Calculated properties

- Ba₅Sn₂Bi [#140], neutral missing Sn atom (V_Sn), 32-atom cell, from the pure elements: PET-MAD-S 1.6 (machine-learned potential) formation energy 2.4 eV
- ilmenite-type zinc metatitanate: SevenNet-l3i5 (machine-learned potential) formation energy -2.4 eV/atom; vs experiment: formation enthalpy -309.1 kcal/mol (298 K)
- Cd₂Zn₃Se₅ [#119], (100)-oriented surface, 4.1 Å film: LDA calculated band gap 2.0 eV
- SrZnC2O6 [R-3], S substituting for O, 4.17% S: HSEsol calculated widest gap near the Fermi level 4.947 eV, calculated gap between filled and empty levels 4.947 eV
- TaAu₅ [#12], (100)-oriented surface, 6.0 Å film: r²SCAN+SOC work function 4.5 eV
- TiNb2Ge2 [P4/mbm]: r2SCAN density of states within about 0.4 eV of the Fermi level 0.382 states/eV per atom
- Ca5ZnPb3 [P63/mcm], (10-10) surface, 8.1 Å film: vdW-DF3-opt1 (remark: doubtful: it includes the strain energy of another functional's geometry) surface energy 0.9 J/m2
- V₄InC₂Sb [#187], (112̄0)-oriented surface, 4.6 Å film: r²SCAN+SOC (remark: doubtful: it includes the strain energy of another functional's geometry) surface energy 2.0 J/m2
- TiIrO₄ [#109], (110)-oriented surface, 9.3 Å film: HSE06 calculated smallest direct gap 0.492 eV
- Ba₂Sr₄TiO₈ [#139]: r2SCAN mean electron effective mass 0.60 m_e
- Mg₂CdTeO₆ [#146], neutral missing Cd atom (V_Cd), 40-atom cell: HSE06 calculated widest gap near the Fermi level 2.540 eV, calculated gap between filled and empty levels 0.191 eV, net spin moment of the cell 2 μB, largest spin moment on one atom 0.442 μB
- Pd3Cu [P63/mmc]: EAM (force field) lowest optical phonon at the zone centre (negative if imaginary) 75.35 cm⁻¹
- Mn2Fe4Ni [R-3m], (0001) surface, 13.9 Å film: PBEsol calculated band gap 0.0 eV
- β-molybdenum diboride, Al incorporated on the Mo sublattice (Al_Mo), 1 in 8: r2SCAN lattice constant a 3.006 Å, lattice constant c 20.91 Å, mean distance from the doped site to its 10 nearest neighbours 2.356 Å, change in volume per atom -0.313 %
- In₅Al₂Sb₇ [#8], Sn incorporated on the In sublattice (Sn_In) (site 1 of 5), 1 in 15: r²SCAN+D3(BJ) (remark: doubtful) substitution energy 1.0 eV
- MnAl4, (110) film, about 9 Å thick ({210} on the underlying cubic axes), with Ga for the outermost Al: r2SCAN (remark: doubtful) work function 4.5 eV
- tetragonal yttrium disilicide, Ge incorporated on the Si sublattice (Ge_Si), 1 in 20: r2SCAN density of states within about 0.4 eV of the Fermi level 0.408 states/eV per atom
- SrRu2O6 [P-31m], Fe substituting for Ru, 1 in 6: r2SCAN (remark: doubtful: the cells may be in different spin or electronic states, so their differences needn't come from the stated change) substitution energy -2.8 eV
- Cs₂VCl₄Br₂ [#139], (101)-oriented surface, 11.9 Å film: HSE06 calculated band gap 2.1 eV
- MoAlSb, (100) slab, about 9 Å thick, with Ga for the outermost Al: LDA density of states within about 0.2 eV of the Fermi level 0.753 states/eV per atom
- MgAuSb [#216], (110)-oriented surface, 13.7 Å film: PBEsol density of states within about 0.2 eV of the Fermi level 0.211 states/eV per atom
- B5PAs3Sb [R3m], neutral B vacancy (next to 1 As and 3 Sb), 40-atom cell, from the pure elements: r2SCAN formation energy 0.4 eV
- Nb₂TiVO₈ [#44], (010)-oriented surface, 10.0 Å film: r2SCAN (remark: doubtful: a label or description may not fit the structure that was computed) surface energy 0.9 J/m2
- Ba₂PtAl₂ [#166], (112̄0)-oriented surface, 8.6 Å film: HSE06 density of states within about 0.2 eV of the Fermi level 0.667 states/eV per atom